{"formula": "Sr2Ag", "sg": "C2/m", "case": "(001) facet, slab thickness = 22.5 Å", "xc": "DFT-r2SCAN", "calculated band gap [eV]": 0.00}
{"formula": "LiBaBi", "sg": "P63/mmc", "case": "(11-20) surface, 7.5 Å film", "xc": "revTPSS", "remark": "doubtful: the gap is so narrow that the bands may be crossed or inverted", "calculated band gap [eV]": 0.14}
{"formula": "HfTaNiSi2", "sg": "C2/m", "xc": "SOGGA", "calculated band gap [eV]": 0.00}
{"formula": "RuRh4", "sg": "I4/m", "case": "(001) surface, 3.8 Å film", "xc": "DFT-HSE06", "calculated band gap [eV]": 0.00}
{"formula": "wurtzite CuH", "case": "(11-20) facet, slab thickness = 8.5 Å", "xc": "rSCAN", "calculated band gap [eV]": 0.96}
{"formula": "BaPtGa3", "case": "(100) thin film, thickness ≈ 11 Å, In substituted for the outermost Ga", "xc": "DFT-HSE06", "calculated band gap [eV]": 0.00}
{"formula": "V2CuGa", "sg": "P2_1/m", "case": "(010) facet, slab thickness = 4.7 Å", "xc": "r²SCAN+rVV10", "calculated band gap [eV]": 0.00}
{"formula": "Hg3ZnTe4", "sg": "R3m", "case": "(11-20) surface, 11.3 Å film", "xc": "DFT-HSE06", "calculated band gap [eV]": 1.27}
{"formula": "HfTi2N", "sg": "Cmmm", "case": "(100) facet, slab thickness = 6.8 Å", "xc": "DFT-HSE06", "calculated band gap [eV]": 0.00}
{"formula": "Ti3TaMo8", "sg": "Immm", "case": "(001) facet, slab thickness = 14.3 Å", "xc": "DFT-HSE06", "calculated band gap [eV]": 0.00}
{"formula": "In5Ga3Te4Se4", "sg": "Cm", "case": "two-dimensional crystal, 1-layer slab", "xc": "HSE06+D3(BJ)", "calculated band gap [eV]": 1.59}
{"formula": "Mg3Y3Zn2Al", "sg": "P-62m", "case": "(10-10) facet, slab thickness = 19.7 Å", "xc": "HISS", "calculated band gap [eV]": 0.00}
{"formula": "Zr5TiC6", "sg": "C2/m", "case": "(100) surface, 20.8 Å film", "xc": "DFT-HSE06", "calculated band gap [eV]": 0.00}
{"formula": "Ca4Sb2N", "case": "(100) thin film, ≈10-Å-thick layer with the outermost Ca substituted by Ba, indices in the ordered crystal's lattice basis", "xc": "DFT-HSE06", "calculated band gap [eV]": 0.00}
{"formula": "Y3Ag2In", "sg": "P4/mmm", "case": "(110) surface, 10.2 Å film", "xc": "DFT-HSE06", "calculated band gap [eV]": 0.00}
{"formula": "Mg5Pt6In", "sg": "Immm", "case": "(001) facet, slab thickness = 12.5 Å", "xc": "DFT-PBEsol", "calculated band gap [eV]": 0.00}